r2SCAN+U run on FeCuLa2O6 (R-3) finished: volume = 11.8 Å³ per atom